ScTi4Zn5 in P4/mmm, #123
functional: r²SCAN
bulk resistivity times mean free path along the axis where the product is largest: 49.0 ×10⁻¹⁶ Ω m²

Ti2Ni4GaAl in P4/mmm, #123
functional: r²SCAN
n(Ga 4p) per atom summed over filled states: 2.8
normalized first moment of the occupied Ga 4p projected density of states about E_F: -3.70 eV
n(Al 3p) per atom summed over filled states: 2.7
normalized first moment of the occupied Al 3p projected density of states about E_F: -3.64 eV

Mg2GaVO6 in R3, #146
functional: r²SCAN + spin-orbit coupling
magnitude of the valence-band spin splitting: 20 meV
energy separation of the spin-split conduction bands: 0.00 meV

Ni2RhCu5 in C2/m
functional: r²SCAN
computed E_g: 0.00 eV

CaCuGa4 in Cmcm, #63
functional: r²SCAN
rigidity modulus: 39.8 GPa
modulus of elasticity: 100 GPa
Poisson ratio (ν): 0.26
ρ: 5.97 g/cm^3
B: 68.6 GPa
universal elastic anisotropy (A_U): 0.34

La2FeAgC in P4/mmm, #123
functional: r²SCAN
n(La 5d) per atom summed over filled states: 2.2
normalized first moment of the occupied La 5d projected density of states about E_F: -2.03 eV
n(La 4f) per atom summed over filled states: 0.2
normalized first moment of the occupied La 4f projected density of states about E_F: -1.81 eV
n(Fe 3d) per atom summed over filled states: 6.6
normalized first moment of the occupied Fe 3d projected density of states about E_F: -2.27 eV

NiRhIr2 in Pmm2, #25
functional: r²SCAN
DOS(E_F) (with SOC): 1.01 per eV per atom
cohesive energy E_c including the spin-orbit interaction: 5.66 eV per atom

PaNp4S10 in I4/m, #87
functional: r²SCAN
DOS(E_F) (with SOC): 0.36 per eV per atom

Lu5Pb3 in P63/mcm, #193
functional: r²SCAN
real relative permittivity (n² − k²) at 633 nm: 11
imaginary permittivity ε″ at 633 nm: 25

UPt2Ge2 in P4/nmm
functional: r²SCAN
n(Ge 4s) per atom summed over filled states: 1.3
normalized first moment of the occupied Ge 4s projected density of states about E_F: -9.53 eV
n(Ge 4p) per atom summed over filled states: 2.8
normalized first moment of the occupied Ge 4p projected density of states about E_F: -4.08 eV

NaSr3Br7 in Cmcm, #63
functional: r²SCAN + spin-orbit coupling
magnitude of the valence-band spin splitting: 0.00 meV
VB spin-splitting coefficient α: 0.00 eV Å
energy separation of the spin-split conduction bands: 0.00 meV
CB spin-splitting coefficient α: 0.00 eV Å

K7NbAs4 in Pmn21, #31
functional: r²SCAN+rVV10 shifted to the HSE06 gap
long-wavelength index of refraction: 2.50
high-frequency dielectric constant: 6.26
index of refraction n for 589 nm light: 3.46
long-wavelength birefringence: 0.046
birefringence at 589 nm: 0.209
optical absorption edge at 1 μm⁻¹ (direct transitions only): 1.96 eV

Ta4NbRh5 in P4/mmm, #123
functional: r²SCAN
bulk resistivity times mean free path along the axis where the product is largest: 8.24 ×10⁻¹⁶ Ω m²

LaMgCdGe2 in I-4m2, #119
functional: r²SCAN
Mg quadrupolar coupling constant C_Q (absolute value): 1.63 MHz
highest ν_NQR(Mg): 0.489 MHz
electric field gradient (EFG) V_zz at germanium nuclei: 10.7 ×10²¹ V/m²
η_Q(Ge): 0.71
Ge quadrupolar coupling constant C_Q (absolute value): 50.6 MHz
highest ν_NQR(Ge): 8.08 MHz

AlCrF6 in R-3
functional: r²SCAN+U
second-order elastic constant C11: 102 GPa
second-order elastic constant C12: -28.7 GPa
second-order elastic constant C13: 37.8 GPa
second-order elastic constant C33: 154 GPa
second-order elastic constant C44: 82.3 GPa
second-order elastic constant C14: -36.2 GPa

La2MgNi4As3 in P-4m2
functional: r²SCAN
n(La 5d) per atom summed over filled states: 2.4
normalized first moment of the occupied La 5d projected density of states about E_F: -2.78 eV
n(La 4f) per atom summed over filled states: 0.2
normalized first moment of the occupied La 4f projected density of states about E_F: -1.91 eV
n(Ni 3d) per atom summed over filled states: 8.9
normalized first moment of the occupied Ni 3d projected density of states about E_F: -1.83 eV

RuPdZnAl in F-43m, #216
functional: r²SCAN
imaginary part of the interband dielectric function at 3 eV: 10
imaginary part of the interband dielectric function at 5 eV: 4.9

C14H12Cl2CuN4S2 in P21
functional: r²SCAN+rVV10
hole mass along the b-axis: 3.2 m0
effective mass of holes at an angle of 2° to [101]: 16 m0

Sr2Pt4SnSb3 in P-4m2, #115, 119Sn Mössbauer resonance
functional: r²SCAN
Sn IS vs. CaSnO3 or SnO2: 1.87 mm/s
electric quadrupole splitting at the tin nucleus: 1.07 mm/s
electric field gradient (EFG) V_zz at tin nuclei: -12.9 ×10²¹ V/m²
η_Q(Sn): 0.00

C2H12F6N2Si in Pnnm, #58
functional: r²SCAN+rVV10
n(C 2p) per atom summed over filled states: 3.2
VBM-referenced center of mass of the occupied C 2p partial DOS: -2.50 eV
n(F 2p) per atom summed over filled states: 5.7
VBM-referenced center of mass of the occupied F 2p partial DOS: -1.74 eV

ZnInF3 in Cmcm
functional: r²SCAN+rVV10
ρ: 5.44 g/cm^3

K3BrF2 in Immm, #71
functional: HSE
computed smallest direct band-gap energy E_g,dir: 6.03 eV
computed band-gap energy (incl. SOC): 5.96 eV

Ca2Cu2Ga in C2/c
functional: r²SCAN
unscreened Drude plasma energy: 3.59 eV
lowest principal unscreened plasma frequency: 2.91 eV
ħω of the lowest plasmon: 11.68 eV
negative of the ratio of the real to the imaginary part of the permittivity at 633 nm: 0.80
solar absorptance of an opaque sample: 33 %
VLT (10 nm film): 36 %

NiC2N4H2 in Pnnm, #58
functional: r²SCAN
second-order elastic constant C44: 12.0 GPa
second-order elastic constant C55: 3.6 GPa
second-order elastic constant C66: 61.6 GPa